DFT results

Si2CGe [P-4m2] | r²SCAN | softest optical mode frequency at q = 0 (negative if unstable): 93.20 1/cm
Rb3CuI2 [Immm], biaxial ε∥ = +0.5%, (001) plane | GGA-PBEsol | softest optical mode frequency at q = 0 (negative if unstable): 34.18 1/cm
Au2Tl2I3Br5 [P1], +1.5% biaxial strain in the (001) plane | r2SCAN+rVV10 | softest optical mode frequency at q = 0 (negative if unstable): 24.32 1/cm
Cd2Zn2SeTe3 [Pmm2] | GGA-PBEsol | softest optical mode frequency at q = 0 (negative if unstable): 37.86 1/cm
PbTe [P63/mmc], +0.8% uniaxial deformation along [11-20] | LDA (remark: doubtful: the smearing may have much effect on the result) | softest optical mode frequency at q = 0 (negative if unstable): 45.05 1/cm
Au4H4SeS3 [Cm] | r2SCAN+D3(BJ) | softest optical mode frequency at q = 0 (negative if unstable): 35.56 1/cm
ZrAgGa2 [P4/mmm], biaxial ε∥ = +1.5%, (001) plane | r²SCAN | softest optical mode frequency at q = 0 (negative if unstable): 90.97 1/cm
NaLi2V3O6 [Cm] | r²SCAN | softest optical mode frequency at q = 0 (negative if unstable): 216.5 1/cm